{"formula": "monoclinic PbS2O5", "sg": "P21/c", "xc": "DFT (PBEsol)", "remark": "doubtful", "electron band mass [mₑ]": 1.57}